Simulation summary

We ran r²SCAN with a full core hole on an O atom (neighbours In at 2.09 Å (which has 4 O), In at 2.15 Å (5 O), In at 2.21 Å (5 O), In at 2.44 Å (6 O); 1.77 Å from the defect) at an O vacancy (charge +2; the missing O was bonded to 4 In; nearest metals In at 1.7 Å, In at 2.1 Å, In at 2.3 Å, In at 2.5 Å and Zn at 3.2 Å) in amorphous In-Ga-Zn-O (In:Ga:Zn = 5:1:6) (1 eV broadening, energy scale calibrated to ZnO's measured peak) (remark: such values missed their lab check; a learned potential made the glass; includes a lasting rearrangement of the glass) and found that its O K-edge XANES onset energy at σ = 0.25 Mb is 531.22 eV, its centroid energy of the O K-edge absorption spectrum between 528 and 548 eV is 538.28 eV, its 1st peak energy in O K-XANES (of 5 peaks) is 532.8 eV, its position of the 2nd of 5 oxygen K-edge absorption peaks is 535.7 eV, its O K-edge XAS peak energy E_peak (3rd of 5) is 537.6 eV and its O K-edge XAS peak position (4th of 5 peaks) is 539.7 eV.

When a single gas-phase pair of neutral Co and Ta atoms (lowest electronic state found, the interaction energy over the bare nuclei's repulsion) is calculated with scalar-relativistic r²SCAN (remark: not checked against measurements), the screening function at r = 0.3 Å is 0.114, the screening function at r = 0.35 Å is 0.0876, the screening function at r = 0.4 Å is 0.0674, the screening function at r = 0.45 Å is 0.0527, the screening function at r = 0.5 Å is 0.0418 and the screening function at r = 0.6 Å is 0.0268.

We ran detailed balance with unit sticking on optB88-vdW//rev-vdW-DF2 on WCl3(ads) on W(110) (remark: the same calculation in rev-vdW-DF2 missed its lab check on binding energies; some starts fell apart, so it may be short-lived) and found that its log10 of the thermal desorption rate constant k_des in s⁻¹ at 200 °C is -41.0, its log10 of the thermal desorption rate constant k_des in s⁻¹ at 300 °C is -30.7 and its log10 of the thermal desorption rate constant k_des in s⁻¹ at 400 °C is -23.5.

We ran rev-vdW-DF2 with HSE06 band edges on a Ti dopant on an In site in cubic Al1 As4 In3 [P-43m] (an ordered alloy, with the pure elements as reservoirs) (remark: not checked against measurements) and found that its formation energy with the Fermi level at midgap is -0.17 eV and its preferred defect charge q with the electron chemical potential at mid-gap is 1 e.

When electron-impact ion-pair formation from gas-phase CH2FCH2F giving rearranged CH2FCH2⁺ and F⁻ (parent molecule: 1,2-difluoroethane) is calculated with r²SCAN-D4//ωB97X-D3(BJ) (remark: not checked against measurements), the thermodynamic threshold (T = 0 K) is 9.08 eV.

We ran r2SCAN on a Ga atom (bonded to 4 O at 1.85 to 1.90 Å) in amorphous In-Ga-Zn-O (In:Ga:Zn = 1:1:2) (defect-free, quenched sample 6) (remark: such values missed their lab check; a learned potential made the glass) and found that its ⁷¹Ga quadrupole coupling constant (C_Q) is 31.6 MHz and its quadrupole asymmetry parameter η is 0.29.

We ran r2SCAN on an In atom (bonded to 6 O at 2.08 to 2.23 Å) in amorphous In-Ga oxide (In:Ga = 1:1) (defect-free, quenched sample 1) (remark: such values missed their lab check, which had only other elements; a learned potential made the glass) and found that its ¹¹⁵In quadrupolar coupling constant C_Q is -109 MHz and its quadrupole asymmetry parameter η is 0.12.

When an In atom (neighbours O at 2.01, 2.09, 2.20, 2.23 and 2.26 Å; nearest metal Ga at 3.04 Å) in amorphous In-Ga oxide (In:Ga = 1:2) (defect-free, quenched sample 2) is calculated with LAK ΔSCF on r²SCAN geometries (remark: not checked against measurements; a learned potential made the glass), the In 3d XPS binding energy shift vs. the mean over In atoms in the defect-free film is 0.35 eV.

When B_Ti defect at a depth of 0.6 Å in Si/Ti-terminated C54-TiSi2(131) (axes a < b < c, B relaxes off the site) is calculated with BEEF-vdW on rescaled rev-vdW-DF2 geometries (remark: the same calculation in rev-vdW-DF2 missed its lab check on pure metals; metastable, as a structure with a displaced host atom lies over 1 eV lower; reference state: metastable, as the impurity lies lower away from the site), the segregation energy relative to the equivalent site 4.6 Å below the surface (negative if this site is favored) is -1.03 eV.

We ran r²SCAN+rVV10 on the perovskite compound LaLuO3 ((001) film at +3% biaxial strain, space group P21/m) (remark: not checked against measurements) and found that its energy of the strained cell relative to the stress-free cell is 103.0 meV per formula unit and its average in-plane stress σ_avg (> 0 for tension) is 7.5 GPa.

We ran PBE0-D3(BJ) on the gas-phase reaction CHBr3 → CBr3 + H and found that its d(C-H) to the leaving ligand in the reactant is 1.082 Å, its summed Wiberg-Mayer bond order to the departing ligand is 0.91, its inverse compliance constant of the breaking bond is 560 N/m, its Σq_Bader over the atoms of the leaving ligand, reactant state is 0.13 e and its bond snapping energy (electronic, unrelaxed fragments) is 417 kJ mol⁻¹.

When Ge-doped antipolar orthorhombic Pbca ZrO2 with 6.25% of the cation sites occupied by Ge (clamped to the polar phase's (001) plane at -1% biaxial strain, in its own lowest orientation, one quasi-random Zr30Ge2O64 cell) is calculated with HSE06 on r²SCAN+rVV10 geometries (remark: not checked against measurements), the energy relative to the polar o-phase (Pca2_1) film is 20.5 meV per formula unit.